Computed values

Formula	Symmetry	Theory	Result
HfGeTe	P4/nmm, tetragonal	r2SCAN meta-GGA	plasma energy in r2SCAN 2.80 eV; resistivity at 300 K of a square wire 8 nm wide in r2SCAN 70.5 μΩ cm; phonon-limited resistivity at 77 K by Ziman's formula in r2SCAN 4.41 μΩ cm; rise of the phonon-limited resistivity with temperature at 300 K in r2SCAN 0.36 % per K; Drude lifetime of the electrons at 300 K in r2SCAN 22.7 fs; ratio of the highest to the lowest resistivity by direction in r2SCAN 5.63
CaBe2Ge2-type LaNi2As2	-	r2SCAN meta-GGA	plasma energy in r2SCAN 3.67 eV; resistivity at 300 K of a square wire 8 nm wide in r2SCAN 72.4 μΩ cm; phonon-limited resistivity at 77 K by Ziman's formula in r2SCAN 10.81 μΩ cm; rise of the phonon-limited resistivity with temperature at 300 K in r2SCAN 0.342 % per K; Drude lifetime of the electrons at 300 K in r2SCAN 7.5 fs; ratio of the highest to the lowest resistivity by direction in r2SCAN 1.58
LiYCu2Sb2	P-3m1, trigonal	r2SCAN meta-GGA	plasma energy in r2SCAN 2.17 eV; resistivity at 300 K of a square wire 8 nm wide in r2SCAN 113.3 μΩ cm; phonon-limited resistivity at 77 K by Ziman's formula in r2SCAN 8.73 μΩ cm; rise of the phonon-limited resistivity with temperature at 300 K 0.35 % per K; Drude lifetime of the electrons at 300 K in r2SCAN 24.1 fs; ratio of the highest to the lowest resistivity by direction in r2SCAN 1.12
1H-CaAlSi	-	r2SCAN meta-GGA	plasma energy in r2SCAN 4.34 eV; resistivity at 300 K of a square wire 8 nm wide in r2SCAN 51.5 μΩ cm; phonon-limited resistivity at 77 K by Ziman's formula in r2SCAN 9.40 μΩ cm; rise of the phonon-limited resistivity with temperature at 300 K in r2SCAN 0.352 % per K; Drude lifetime of the electrons at 300 K 5.5 fs; ratio of the highest to the lowest resistivity by direction in r2SCAN 3.18
ThCo2B2N	I4/mmm, tetragonal	r2SCAN meta-GGA	plasma energy in r2SCAN 4.50 eV; resistivity at 300 K of a square wire 8 nm wide in r2SCAN 29.5 μΩ cm; phonon-limited resistivity at 77 K by Ziman's formula in r2SCAN 2.39 μΩ cm; rise of the phonon-limited resistivity with temperature at 300 K 0.43 % per K; Drude lifetime of the electrons at 300 K in r2SCAN 10.7 fs; ratio of the highest to the lowest resistivity by direction in r2SCAN 1.27
BaMg2Si2	I4/mmm, tetragonal	r2SCAN meta-GGA	plasma energy in r2SCAN 1.96 eV; resistivity at 300 K of a square wire 8 nm wide in r2SCAN 124.5 μΩ cm; phonon-limited resistivity at 77 K by Ziman's formula in r2SCAN 8.97 μΩ cm; rise of the phonon-limited resistivity with temperature at 300 K 0.37 % per K; Drude lifetime of the electrons at 300 K in r2SCAN 19.6 fs; ratio of the highest to the lowest resistivity by direction in r2SCAN 1.33
LiPdIn2	Fm-3m, cubic	r2SCAN meta-GGA	plasma energy in r2SCAN 7.03 eV; resistivity at 300 K of a square wire 8 nm wide in r2SCAN 20.8 μΩ cm; phonon-limited resistivity at 77 K by Ziman's formula in r2SCAN 1.96 μΩ cm; rise of the phonon-limited resistivity with temperature at 300 K 0.349 % per K; Drude lifetime of the electrons at 300 K in r2SCAN 10.3 fs; ratio of the highest to the lowest resistivity by direction in r2SCAN 1
CaIrIn4	Pmma	r2SCAN meta-GGA	plasma energy in r2SCAN 3.53 eV; resistivity at 300 K of a square wire 8 nm wide in r2SCAN 30.6 μΩ cm; phonon-limited resistivity at 77 K by Ziman's formula 4.05 μΩ cm; rise of the phonon-limited resistivity with temperature at 300 K in r2SCAN 0.347 % per K; Drude lifetime of the electrons at 300 K in r2SCAN 19.3 fs; ratio of the highest to the lowest resistivity by direction in r2SCAN 2.24
MgRhH2	P4/mmm, tetragonal	r2SCAN meta-GGA	plasma energy in r2SCAN 6.09 eV; resistivity at 300 K of a square wire 8 nm wide in r2SCAN 9.9 μΩ cm; phonon-limited resistivity at 77 K by Ziman's formula 0.45 μΩ cm; rise of the phonon-limited resistivity with temperature at 300 K in r2SCAN 0.48 % per K; Drude lifetime of the electrons at 300 K in r2SCAN 20.9 fs; ratio of the highest to the lowest resistivity by direction in r2SCAN 4.64
Ac2Ir2I	P63/mmc, hexagonal	r2SCAN meta-GGA	plasma energy in r2SCAN 2.20 eV; resistivity at 300 K of a square wire 8 nm wide in r2SCAN 147.2 μΩ cm; phonon-limited resistivity at 77 K by Ziman's formula in r2SCAN 36.02 μΩ cm; rise of the phonon-limited resistivity with temperature at 300 K in r2SCAN 0.34 % per K; Drude lifetime of the electrons at 300 K in r2SCAN 6.0 fs; ratio of the highest to the lowest resistivity by direction 4.12
B2 ScIr	Pm-3m, cubic	r2SCAN meta-GGA	plasma energy in r2SCAN 3.55 eV; resistivity at 300 K of a square wire 8 nm wide in r2SCAN 26.9 μΩ cm; phonon-limited resistivity at 77 K by Ziman's formula 0.49 μΩ cm; rise of the phonon-limited resistivity with temperature at 300 K in r2SCAN 0.37 % per K; Drude lifetime of the electrons at 300 K in r2SCAN 126.5 fs; ratio of the highest to the lowest resistivity by direction in r2SCAN 1
NiPdZn2	Pmmm	r2SCAN meta-GGA	plasma energy in r2SCAN 6.63 eV; resistivity at 300 K of a square wire 8 nm wide in r2SCAN 11.0 μΩ cm; phonon-limited resistivity at 77 K by Ziman's formula in r2SCAN 0.75 μΩ cm; rise of the phonon-limited resistivity with temperature at 300 K in r2SCAN 0.36 % per K; Drude lifetime of the electrons at 300 K in r2SCAN 25.5 fs; ratio of the highest to the lowest resistivity by direction 2.20